Computed values

Q: What does PBEsol on HSE06 geometries give for an Au dopant on a Ga site in monoclinic Ga2O3 (charge +1, spin 1/2, on the Ga site with 6 O at a mean 2.00 Å, about C1 symmetry, nucleus: O with 2 Ga at 1.87 to 2.00 Å and 1 Au at 2.00 Å, 2.0 Å from the atom with the most spin)?
A: The ¹⁷O hyperfine coupling (Axx + Ayy + Azz)/3 is -12.3 MHz, the electron–nuclear dipolar coupling constant T for ¹⁷O (A∥ = A_iso + 2T) is -5.67 MHz and the site spin magnetisation (Voronoi-cell integration) is 0.032 electrons.

Task: estimate the DFT-r2SCAN result for Hf on Ge's site next to P on Ge's site in alpha-quartz GeO2 (space group P3121) (charge +1, C1 symmetry, local vibrational mode: the 8th highest of 9, in a phonon gap).
Answer: modal KE fraction (O neighbour, 1.52 Å from defect P) 0.29, kinetic energy distribution (KED) fraction for the more strongly contributing of 2 O atoms located 1.55 Å from the defect P 0.19, KE(O)/KE(mode) for O at 1.55 Å from defect P (lower ratio of 2 such atoms) 0.15, KE(defect P)/KE(mode) 0.11, modal KE fraction (O neighbour, 1.53 Å from defect P) 0.11 and squared amplitude of the normalized mass-weighted eigenvector on a Hf atom close to the defect 0.04

Q: What does HSE06 on r2SCAN geometries give for an O atom (bonded to 1 In and 3 Ga at 1.86 to 2.40 Å) in amorphous In-Ga oxide (In:Ga = 1:5) (defect-free, quenched sample 7) (remark: such values missed their lab check; a learned potential made the glass; the sign means little, as η is near 1)?
A: The C_Q(¹⁷O) is 2.56 MHz.

Task: estimate the DFT-HSE06 result for the Al-F pair (Al_Si–F_i) in 4H-SiC (4H polytype, charge -1, spin 1/2, on the hexagonal site of Si, about C1 symmetry, nucleus: C with 3 Si at 1.85 to 1.87 Å and 1 Al at 1.94 Å, 3.4 Å from the atom with the most spin) (remark: this charge is never the stable one).
Answer: isotropic ¹³C hyperfine coupling constant 11.5 MHz, dipolar ¹³C hyperfine coupling constant T (A∥ = a_iso + 2T) 3.78 MHz, site spin magnetisation (Voronoi-cell integration) 0.034 electrons, s-projected spin magnetization within the atom's PAW sphere 0.002 electrons and p-orbital spin population in the atom's PAW sphere 0.019 electrons

Q: What does G0W0@ωB97X-D3(BJ)//ωB97X-D3(BJ) give for gaseous AlMe2(NiPr2) (name: (diisopropylamido)dimethylaluminium) (remark: not checked against measurements)?
A: The binding energy of occupied level 8, counted from the highest, with levels of like energy grouped is 13.5 eV, the binding energy of occupied level 9, counted from the highest, with levels of like energy grouped is 13.9 eV, the binding energy of occupied level 10, counted from the highest, with levels of like energy grouped is 14.1 eV, the binding energy of occupied level 11, counted from the highest, with levels of like energy grouped is 14.6 eV, the binding energy of occupied level 12, counted from the highest, with levels of like energy grouped is 14.8 eV and the binding energy of occupied level 13, counted from the highest, with levels of like energy grouped is 15.5 eV.

Q: What does r2SCAN+rVV10//rev-vdW-DF2 give for the reaction (CH3)2NNH2* → N(CH3)2* + NH2* on Ru(0001) precovered with 1.9 (MeCp) per nm² (1.59 nm² cell) (remark: the same calculation in rev-vdW-DF2 missed its lab check on clean surfaces' barriers; the clean surface's cell may differ in width)?
A: The ETS(covered) − ETS(clean), both relative to the gas phase is 0.54 eV.

Task: estimate the DFT-r2SCAN result for F on O's site next to Sr on La's site in hexagonal La2O3 (space group P-3m1) (in its lowest form at each charge) (remark: not checked against measurements).
Answer: Ω_rel at q = 0 2.7 Å³, slope of the defect formation energy versus biaxial strain in the (001) plane (tensile positive) for charge state 0 -66 meV/%, dE_f/dε for uniaxial stress ∥ [100] (ε > 0 in tension, q = 0, min. over orientations) -21 meV/% and strain derivative of the defect formation energy for uniaxial stress along [100] (tensile strain positive), charge state 0, maximum over defect orientations -8 meV/%

Task: estimate the DLPNO-CCSD(T)/CBS//B3LYP-D4 plus ωB97M-V/SMD solvation result for Si–H bond cleavage in the silicon cluster model Si(SiH3)(OH)2-H by NH2O⁻ in aqueous solution (explicit solvation by 3 further H2O, 1 mol dm⁻³ etchant, by an associative mechanism) (remark: this method missed its lab check).
Answer: Gibbs free energy change from the separated reactants to the product complex at 25 °C -100.7 kJ mol⁻¹

Q: What does DFT-HSE06 give for the Ca-P pair (Ca_Ga–P_N) in hexagonal GaN (charge 0, spin 1/2, about C3v symmetry, nucleus: Ga with 4 N at 1.91 to 2.01 Å, 5.11 Å from the atom with the most spin, mean of 3 alike) (remark: the isotropic part lacks core polarization)?
A: The A_iso(⁶⁹Ga) is -4.28 MHz and the b(⁶⁹Ga) (axial hf term, A∥ = a + 2b) is 0.74 MHz.

Q: What does DFT-HSE06 give for the Si-vacancy pair (Si_Zr–V_O) in monoclinic ZrO2 (space group P21/c) (charge +1, spin 1/2, on the O site with 3 Zr at a mean 2.09 Å, about C1 symmetry, nucleus: O with 4 Zr at 2.12 to 2.34 Å, 2.12 Å from the atom with the most spin) (remark: this charge is never the stable one)?
A: The ¹⁷O A-tensor eigenvalue of smallest magnitude is -7.11 MHz, the ¹⁷O principal hyperfine coupling constant (middle by magnitude) is -7.27 MHz, the ¹⁷O A-tensor eigenvalue of largest magnitude is -12.3 MHz and the core-polarization contribution to the ¹⁷O isotropic hyperfine coupling constant is 0.97 MHz.

Q: What does r2SCAN+rVV10 on r2SCAN geometries give for one impact of a neutral 35 eV Ar atom on initially bare Cu(111) after adding 9.1 Cl per nm² (normal incidence, aimed at a point 0.1 Å from the middle of the widest gap between the top atoms, trajectory passing 0.09 Å from a Cu atom 0.5 Å below the top and 1.39 Å from a Cu atom 2.5 Å below the top, slab at 0 K, at peak force on the projectile) (remark: not checked against measurements; one trajectory, not a mean)?
A: The potential energy change ΔE_pot from the resting slab and far-off projectile is 22.64 eV.

Task: estimate the DFT-HSE06 result for the C-vacancy pair (C_O–V_O) in ZrSiO4 (space group I41/amd) (lowest-energy state along the hop path) (remark: not checked against measurements).
Answer: defect relaxation volume in charge state -2 at EF = E_VBM 5.8 Å³ and relaxation volume in charge state -2 with the Fermi level at the conduction band minimum -3.0 Å³